DFT results

Q: What does ωB97X-D3(BJ) give for the transition state of the gas-phase protolysis Ru(EtCp)(dmpd) + CH3OH → Ru(CH3O)(dmpd) + EtCpH (singlet path; EtCpH: 1-ethylcyclopentadiene, dmpd: 2,4-dimethylpentadienyl)?
A: The H-C distance (forming bond) is 1.31 Å and the H-C Mayer bond order (forming bond) is 0.57.

Q: What does ωB97X-D3(BJ) give for the product complex of the gas-phase silylation Ir(MeCp)(cod) + SiH4 → Ir(SiH3)(cod) + MeCpH (singlet; MeCpH: 1-methylcyclopentadiene, cod: 1,5-cyclooctadiene)?
A: The H-C distance (bond that the reaction forms) is 1.10 Å and the H-C Mayer bond order (bond that the reaction forms) is 0.95.

Q: What does ωB97X-D3(BJ) give for the reactant complex of the gas-phase protolysis Ru(EtCp)2 + HCOOH → Ru(EtCp)(HCOO) + EtCpH (singlet; EtCpH: 1-ethylcyclopentadiene)?
A: The H-C distance (bond that the reaction forms) is 2.52 Å and the H-C Mayer bond order (bond that the reaction forms) is 0.03.

Task: estimate the ωB97X-D3(BJ) result for the transition state of the gas-phase protolysis Ru(EtCp)(dmpd) + HCl → Ru(EtCp)Cl + Hdmpd (singlet path, step 1 of 2; Hdmpd: 2,4-dimethyl-1,3-pentadiene, dmpd: 2,4-dimethylpentadienyl).
Answer: H-C distance (bond that the reaction forms) 1.36 Å and H-C Mayer bond order (bond that the reaction forms) 0.42

Task: estimate the ωB97X-D3(BJ) result for the gas-phase reaction Ru(C2H5)Cp(CO)2 + Si(OH)(NH2)3 → Ru(OSi(NH2)3)(C2H5)(CO)2 + CpH (second reactant: a molecular model of a silanol on nitride; surface modeled: silicon nitride).
Answer: H-C distance (new bond in the second product) 1.11 Å and H-C Mayer bond order (new bond in the second product) 0.92

Task: estimate the ωB97X-D3(BJ) result for the transition state of the gas-phase reaction Hf(CH3O)3Cp + B(OH)(OSiH3)2 → Hf(OB(OSiH3)2)(CH3O)3 + CpH (singlet path; second reactant: a molecular model of boron's hydroxyl; surface modeled: silica) (remark: another of the model's groups binds in the highest saddle, which may lie too low).
Answer: H-C distance (forming bond) 1.43 Å and H-C Mayer bond order (forming bond) 0.45

Task: estimate the ωB97X-D3(BJ) result for the transition state of the gas-phase protolysis Rh(C2H4)2Cp + CH3OH → Rh(C2H4)2(CH3O) + CpH (singlet path).
Answer: H-C distance (forming bond) 1.24 Å and H-C Mayer bond order (forming bond) 0.66

Task: estimate the ωB97X-D3(BJ) result for the transition state of the gas-phase protolysis Mo(CH2CHCH2)Cp(CO)2 + CH3OH → Mo(CH2CHCH2)(CH3O)(CO)2 + CpH (singlet path).
Answer: H-C distance (forming bond) 1.29 Å and H-C Mayer bond order (forming bond) 0.60

Task: estimate the ωB97X-D3(BJ) result for the reactant complex of the gas-phase reaction Ru(EtCp)(dmpd) + C6H5OH → Ru(OC6H5)(dmpd) + EtCpH (singlet; second reactant: a molecular model of a phenolic hydroxyl; surface modeled: an oxidised carbon mask, or a resist; EtCpH: 1-ethylcyclopentadiene, dmpd: 2,4-dimethylpentadienyl).
Answer: H-C distance (bond that the reaction forms) 2.69 Å and H-C Mayer bond order (bond that the reaction forms) 0.02

Task: estimate the ωB97X-D3(BJ) result for the transition state of the gas-phase protolysis Ru(EtCp)(dmpd) + N2H4 → Ru(NH2NH)(dmpd) + EtCpH (singlet path; EtCpH: 1-ethylcyclopentadiene, dmpd: 2,4-dimethylpentadienyl).
Answer: H-C distance (forming bond) 1.39 Å and H-C Mayer bond order (forming bond) 0.53

Task: estimate the ωB97X-D3(BJ) result for the product complex of the gas-phase protolysis CoCp(CO)2 + HCOOH → Co(HCOO)(CO)2 + CpH (singlet).
Answer: H-C distance (bond that the reaction forms) 1.10 Å and H-C Mayer bond order (bond that the reaction forms) 0.93

Q: What does ωB97X-D3(BJ) give for the transition state of the gas-phase protolysis Ga(C2H5)3 + HI → Ga(C2H5)2I + C2H6 (singlet path)?
A: The H-C distance (forming bond) is 1.71 Å and the H-C Mayer bond order (forming bond) is 0.16.

Q: What does ωB97X-D3(BJ) give for the reactant complex of the gas-phase reaction Al(CH3CH(CH3)O)(CH3)2 + B(OH)(OSiH3)2 → Al(OB(OSiH3)2)(CH3CH(CH3)O)(CH3) + CH4 (singlet; second reactant: a molecular model of boron's hydroxyl; surface modeled: silica)?
A: The H-C distance (bond that the reaction forms) is 3.27 Å and the H-C Mayer bond order (bond that the reaction forms) is 0.00.

Q: What does ωB97X-D3(BJ) give for the product complex of the gas-phase protolysis Ir(EtCp)(cod) + N2H4 → Ir(NH2NH)(cod) + EtCpH (singlet; EtCpH: 1-ethylcyclopentadiene, cod: 1,5-cyclooctadiene)?
A: The H-C distance (bond that the reaction forms) is 1.10 Å and the H-C Mayer bond order (bond that the reaction forms) is 0.91.

Q: What does ωB97X-D3(BJ) give for the reactant complex of the gas-phase reaction Al(CH3)3 + Si(OH)2(OSiH3)2 → Al(OSi(OH)(OSiH3)2)(CH3)2 + CH4 (singlet; second reactant: a molecular model of a geminal silanol; surface modeled: silica)?
A: The H-C distance (bond that the reaction forms) is 2.80 Å and the H-C Mayer bond order (bond that the reaction forms) is 0.00.

Task: estimate the ωB97X-D3(BJ) result for the transition state of the gas-phase protolysis CoCp2 + CH3OH → Co(CH3O)Cp + CpH (doublet path).
Answer: H-C distance (forming bond) 1.27 Å and H-C Mayer bond order (forming bond) 0.60